First-principles data

formula & symmetry & system & theory & remark & result \\
\hline
2H-BaNiO₃ & P6₃/mmc, hexagonal & point defect Au(Ni), 1 out of 6 & SCAN & - & cell spin magnetic moment 1 Bohr magnetons; largest atomic spin magnetic moment 0.563 Bohr magnetons \\
K₂Ag₂ZrS₄ & C2, monoclinic & point defect V(Zr)×, calculated in a cell of 36 atoms & HSE & doubtful & cell spin magnetic moment 4 Bohr magnetons \\
HfTiS4 & P21/m & neutral S vacancy (next to 2 Hf and 1 Ti), 36-atom cell & r2SCAN+rVV10 & - & cell spin magnetic moment 2 Bohr magnetons; largest atomic spin magnetic moment 0.339 Bohr magnetons \\
CsSrBiBr6 & P312 & neutral Bi-on-Br antisite, 27-atom cell & r2SCAN+D4 & - & cell spin magnetic moment 2 Bohr magnetons; largest atomic spin magnetic moment 1.010 Bohr magnetons \\
Mo₄S₅Te₃ & Pm, monoclinic & point defect Bi(Te) (site 1 of 3), 1 out of 6 & r2SCAN+D3(BJ) & doubtful: the moment doesn't fit the electron count, so bands are partly filled on this k-mesh & cell spin magnetic moment 0.875 Bohr magnetons; largest atomic spin magnetic moment 0.240 Bohr magnetons \\
beta-NaFeO2-type MgSiN₂ & - & point defect Na(Mg), 1 out of 8 & GGA-PBEsol & doubtful: the moment doesn't fit the electron count, so bands are partly filled on this k-mesh & cell spin magnetic moment 0.572 Bohr magnetons; largest atomic spin magnetic moment 0.124 Bohr magnetons \\
L12 Au₃Cu & - & substitutional vanadium on the Au site, 1 out of 24 & HSE & doubtful & cell spin magnetic moment 3.045 Bohr magnetons \\
2H-MoTe₂ & - & point defect Ca(Mo), 1 out of 8 & DFT-LDA & - & cell spin magnetic moment 0.000 Bohr magnetons; largest atomic spin magnetic moment 0.000 Bohr magnetons \\
zircon-type ZrSiO₄ & - & point defect Ir(Zr), 1 out of 6 & r²SCAN & - & cell spin magnetic moment 1 Bohr magnetons; largest atomic spin magnetic moment 0.699 Bohr magnetons \\
Cs₂VF₆ & Fm3̄m, cubic & point defect Sb(V), 1 out of 4 & r²SCAN & - & cell spin magnetic moment 4 Bohr magnetons \\
Tl2PdBr4 & P4/mmm & neutral Br-on-Tl antisite, 28-atom cell & r2SCAN+rVV10 & doubtful: the moment doesn't fit the electron count, so bands are partly filled on this k-mesh & cell spin magnetic moment 1.341 Bohr magnetons; largest atomic spin magnetic moment 0.678 Bohr magnetons \\
scheelite-type CaMoO4 & I41/a & Zn substituting for Mo, 1 in 4 & r²SCAN & - & cell spin magnetic moment 4 Bohr magnetons \\